Calculated properties

We ran RPBE on diffusion of the pair of substitutional Mg and a vacancy on Ni sites along the Σ5 (310)[001] symmetric tilt grain boundary in CsCl-type NiAl (remark: not checked against measurements) and found that its energy of the defect at the boundary minus that of the same defect in bulk NiAl is -1.94 eV.
We ran DFT-PBEsol on diffusion of the pair of substitutional P and a vacancy on Ni sites along the coincidence interface of NiAl(110) with Si-terminated 3C-SiC(111) (matched at 10:14 surface cells, rotated by 10.9°, SiC strained by 1.4% and -0.6%) (remark: the same calculation in r2SCAN missed its lab check; an idealized interface) and found that its energy of the defect at the boundary minus that of the same defect in bulk NiAl is -1.52 eV.